H at an interstitial site in low-density amorphous InGaZnO4, ρ = 5.53 g cm⁻³, charge -1, as a hydroxyl whose O is bonded to Ga at 1.91 Å, In at 2.18 Å, with the next O 1.94 Å from H by r²SCAN (remark: a learned potential made the glass; this method's wavenumbers just missed their lab check) -> O-H stretching vibration wavenumber without anharmonic correction 3565 cm^-1, length of the O–H bond 0.973 angstrom, Bader charge on H 0.59 e